Computed values

Sc5Ru4Rh (space group P4/mmm, no. 123) was studied in PET-MAD-S 1.6 (machine-learned potential), where its Voigt–Reuss–Hill shear modulus equals 58.49 GPa, its Young's modulus E in the Hill approximation equals 152.3 GPa, its elastic tensor component C11 equals 243.7 GPa, its elastic tensor component C12 equals 71.38 GPa, its elastic tensor component C13 equals 69.26 GPa and its elastic tensor component C33 equals 248.0 GPa.